With r2SCAN meta-GGA, we obtain for Mg₃(BO₃)(OH)₃ (P6₃/m) a strongest infrared line of 1217 cm-1, a strongest infrared line's intensity of 1998 km/mol, a total infrared intensity of 7084 km/mol and a highest polar longitudinal frequency of 3806 cm-1.
Calculations on HgBeS2 (Cm) with r2SCAN meta-GGA yield a strongest infrared line of 441 cm-1, a strongest infrared line's intensity of 385 km/mol, a total infrared intensity of 2116 km/mol and a highest polar longitudinal frequency of 591 cm-1.